{"formula": "cubic AlCuHf2", "sg": "No. 225", "xc": "PET-MAD-S 1.6 (machine-learned potential)", "VRH shear modulus G [GPa]": 22.79, "aggregate Young's modulus Y (VRH) [GPa]": 64.23, "stiffness matrix element C11 [GPa]": 175.8, "stiffness matrix element C12 [GPa]": 65.51, "stiffness matrix element C13 [GPa]": 112.8, "stiffness matrix element C33 [GPa]": 127.3}